Simulation summary

SiCl2OC(CH3)(CHC(CH3)(O)) adsorbed on Ni/Si-terminated NiSi(010) (axes b < a < c); rev-vdW-DF2; d(O–Si) in the adsorbate: 1.66 Å; longest Si-Cl bond length in the adsorbate: 2.11 Å
SiH2OC(CH3)(CHC(CH3)(O)) adsorbed on the Si termination of IrSi(011) (unit cell with b < a < c); rev-vdW-DF2 (remark: some starts fell apart, so it may be short-lived); d(O–Si) in the adsorbate: 1.65 Å; longest Si-H bond length in the adsorbate: 1.85 Å